{"compound": "Ba2CaSnSe4", "space_group": "P2/m", "method": "r²SCAN+rVV10", "elastic tensor component C44 [GPa]": 36.1, "elastic tensor component C55 [GPa]": 37.0, "elastic tensor component C66 [GPa]": 26.6, "elastic tensor component C15 [GPa]": -13.7, "elastic tensor component C25 [GPa]": 13.7, "elastic tensor component C35 [GPa]": 1.1}
{"compound": "ScIr2Ga2", "space_group": "P4/mbm", "method": "r2SCAN meta-GGA", "remark": "metallic, and in good metals electrons carry most of the heat", "Pugh's ductility index (B/G)": 4.54, "longitudinal sound velocity v_L [km s⁻¹]": 4.48, "v_t [km s⁻¹]": 1.85, "average sound velocity [km s⁻¹]": 2.09, "T_D [K]": 251, "minimal lattice thermal conductivity (k_min) [W/(m·K)]": 0.74}
{"compound": "La2Pt4Ga3", "space_group": "Cmce", "method": "r2SCAN meta-GGA", "5d-projected electron count per La site in the occupied bands": 2.1, "centroid of the occupied La 5d PDOS (E_F = 0) [eV]": -3.22, "4f-projected electron count per La site in the occupied bands": 0.2, "centroid of the occupied La 4f PDOS (E_F = 0) [eV]": -2.52, "5d-projected electron count per Pt site in the occupied bands": 8.9, "centroid of the occupied Pt 5d PDOS (E_F = 0) [eV]": -3.67}
{"compound": "Cs2Ce2ZrSe6", "space_group": "C2/m", "method": "r²SCAN+rVV10", "CBM effective mass [mₑ]": 1.10}
{"compound": "Ba2MgZn7", "space_group": "P-4m2", "method": "r2SCAN meta-GGA", "plasma energy [eV]": 4.74, "rms Fermi velocity ⟨v_F²⟩^(1/2) [×10⁵ m/s]": 5.09, "ρ_0 × λ [×10⁻¹⁶ Ω m²]": 12.7, "minimum plasma energy ħω_p [eV]": 4.09, "ħω_p (max) [eV]": 5.03, "resistivity × MFP along the best axis [×10⁻¹⁶ Ω m²]": 10.9}
{"compound": "Sr2Y2Bi2P", "space_group": "I4/mmm", "method": "r²SCAN+rVV10", "CIE L*": 66, "redness (a*)": 3, "CIELAB b*": -6, "C*": 7}
{"compound": "Tl3TbAc2Te6", "space_group": "C2/m", "method": "r²SCAN+rVV10", "hole mass 8° off the ab-plane normal [mₑ]": 0.24, "effective mass of holes in the plane normal to that direction [mₑ]": 0.30}
{"compound": "LaIr2In7", "space_group": "I4/mmm", "method": "r2SCAN meta-GGA", "5d-projected electron count per La site in the occupied bands": 2.5, "centroid of the occupied La 5d PDOS (E_F = 0) [eV]": -2.20, "4f-projected electron count per La site in the occupied bands": 0.1, "centroid of the occupied La 4f PDOS (E_F = 0) [eV]": -1.23, "5d-projected electron count per Ir site in the occupied bands": 8.2, "centroid of the occupied Ir 5d PDOS (E_F = 0) [eV]": -2.30}
{"compound": "Pd2In", "space_group": "C2/m", "method": "r2SCAN meta-GGA", "interband imaginary permittivity ε″ at 3 eV": 9.1, "interband imaginary permittivity ε″ at 5 eV": 6.6}
{"compound": "K2PaSb2Se6", "space_group": "C2/m", "method": "r²SCAN+rVV10 shifted to the HSE06 gap", "calculated energy difference ΔE (absorption onset minus band gap) [eV]": 0.14, "threshold energy for direct absorption of 10 per micrometer [eV]": 3.54, "coefficient of direct absorption for 589 nm light [per μm]": 0.00, "η_max of an ideal 0.5 μm thick solar cell (direct transitions only) [%]": 10.0}
{"compound": "In2Se5", "space_group": "C2/m", "method": "r²SCAN + SOC", "VB spin splitting [meV]": 0.00, "linear-in-k valence-band spin-splitting parameter [eV Å]": 0.00, "conduction-band spin splitting Δ_c [meV]": 0.00, "spin-splitting coefficient α for conduction electrons [eV Å]": 0.00}
{"compound": "LaRh2SbP", "space_group": "P4/nmm", "method": "r2SCAN meta-GGA", "5d-projected electron count per La site in the occupied bands": 2.2, "centroid of the occupied La 5d PDOS (E_F = 0) [eV]": -2.79, "4f-projected electron count per La site in the occupied bands": 0.2, "centroid of the occupied La 4f PDOS (E_F = 0) [eV]": -2.02, "4d-projected electron count per Rh site in the occupied bands": 8.4, "centroid of the occupied Rh 4d PDOS (E_F = 0) [eV]": -2.90}